According to BEEF-vdW, a substitutional Ge impurity at the Bi site (14-fold site) in Sr₈Bi₄OF₂ (I4/mmm) (1 in every 8 substituted) (remark: doubtful: the moment doesn't fit the electron count, so bands are partly filled on this k-mesh) has a total spin moment per cell of 0.531 μB and a maximum local spin moment of 0.083 μB.
At the PBEsol+SOC level, neutral Cl on the Tl site in TlO₃Cl (R3m) (35-atom supercell) shows a total spin moment per cell of 1.99 μB, a maximum local spin moment of 0.471 μB and a maximum magnitude of the site-projected orbital moment of 0.017 μB.